First-principles data

Crystal & Symmetry & Case & Method & Remark & Result \\
\hline
wurtzite gallium nitride & P6$_3$mc, hexagonal & complex formed by a vacancy on the N sublattice and a S-on-N substitution, charge +1, C1 symmetry, local vibrational mode: the highest of 3, in a phonon gap & r2SCAN & - & fraction of the mode's kinetic energy localized on the defect's S atom 0.77; squared amplitude of the normalized mass-weighted eigenvector on a Ga atom 2.26 Å from the defect S 0.10; squared amplitude of the normalized mass-weighted eigenvector on a Ga atom 2.25 Å from the defect S 0.08; tilt of the defect S atom's oscillation direction away from the c-axis 28 ° \\
2H-tungsten diselenide & - & complex formed by a P-on-Se substitution and an O-on-Se substitution, 2H polytype, at the measured lattice, charge -1, C3v symmetry, local vibrational mode: the 4th highest of 5, 2-fold degenerate & r2SCAN & may lie within the host's longitudinal optical band & fraction of the mode's kinetic energy localized on the defect's P atom 0.87; fraction of the mode's kinetic energy on a W atom 2.07 Å from the defect's O atom (largest fraction among 3 such atoms) 0.04; 2nd highest kinetic energy distribution (KED) fraction among the 3 tungsten atoms 2.07 Å from the defect's oxygen 0.04; 3rd highest kinetic energy distribution (KED) fraction among the 3 tungsten atoms 2.07 Å from the defect's oxygen 0.03 \\